{"compound": "InGa3AlP5", "space_group": "R3m", "system": "neutral Ga vacancy (site 1 of 3), 40-atom cell, from the pure elements", "method": "PET-OMat-S (machine-learned potential)", "E_f [eV]": 4.03}
{"compound": "β-H2NiO2", "system": "freestanding sheet, 4L", "method": "r²SCAN+rVV10", "magnetic moment per atom [μB per atom]": 0.40}
{"compound": "N1 Ti1", "space_group": "I4/mmm, no. 139", "system": "biaxially strained by -1% in the (001) plane", "method": "DFT (PBEsol)", "a-axis lattice constant [angstrom]": 2.945, "cell length c [angstrom]": 4.220}
{"compound": "Fe2 Mg1 O4", "space_group": "Imma, no. 74", "system": "Mg-site Zn, 1 of 4 replaced", "method": "DFT (PBEsol)", "a-axis lattice constant [angstrom]": 5.866, "b-axis length [angstrom]": 5.866, "cell length c [angstrom]": 8.579, "average distance from the dopant site to its 4 nearest neighbors [angstrom]": 1.968, "change in cell volume per atom [%]": -0.241}